Q: What does DFT-LDA give for a neutral Al vacancy (site 1 of 3) in Al2O3 (space group R-3) (70-atom cell, O-rich) (remark: doubtful: it includes the strain energy of another functional's geometry)?
A: The defect formation enthalpy ΔH$_f$ is 4.57 eV.